DFT results

compound, symmetry, functional, bulk modulus B_0 [GPa], lab value
orthorhombic Mg3Hg2Se5, Imm2, DFT-r2SCAN, 49, -
ScIn2Te4, R-3m, r2SCAN+rVV10, 31, -
tetragonal Sc2BC2, I4/mmm, r2SCAN+rVV10, 150, -
ilmenite NiTiO3, R-3, DFT-r2SCAN, 202, -
orthorhombic NbRhP, Pnma, r2SCAN+rVV10, 253, -
monoclinic SrMn3Al9, C2/m, DFT-r2SCAN, 78, -
orthorhombic Zr2CuGeSi3, Cmcm, DFT-r2SCAN, 132, -
K3BiAs6Se12, P-3, r2SCAN+rVV10, 19, -
rhombohedral ScHfN2, R-3m, DFT-r2SCAN, 244, -
tetragonal ScMg2Sn, P4/mmm, r2SCAN+rVV10, 62, -
orthorhombic Sc7Pd2Te2, Imm2, DFT-r2SCAN, 78, -
Hf4TaN4, I4/m, r2SCAN+rVV10, 268, -
Cu2Sb-type MnAlGe, -, DFT-r2SCAN, 110, -
C15 ScIr2, Fd-3m, DFT-r2SCAN, 236, -
LaSbS3, P21/c, r2SCAN+rVV10, 30, -
rhombohedral La2MgNiO6, R-3, r2SCAN+U+rVV10, 174, -
Zn2SiO4, I-42d, r2SCAN+rVV10, 151, -
InNb3O9, P21, DFT-PBEsol, 92, -
orthorhombic Ba2PdGe3, Fmmm, DFT-r2SCAN, 55, -
orthorhombic LuMn2O5, Pbam, DFT-r2SCAN, 184, -
skutterudite CoAs3, -, DFT-r2SCAN, 124, bulk modulus 101 GPa (skutterudite)
hexagonal Sc5Ir3, P63/mcm, DFT-r2SCAN, 115, -
orthorhombic KLuZnTe3, Cmcm, r2SCAN+rVV10, 25, -
monoclinic Ca3MnO4, C2/m, r2SCAN+U, 125, -